DFT results

| Compound | Symmetry | Method | Bulk modulus [GPa] |
|---|---|---|---|
| Ag2AlGaSc4 | P4/mmm | r2SCAN meta-GGA | 87 |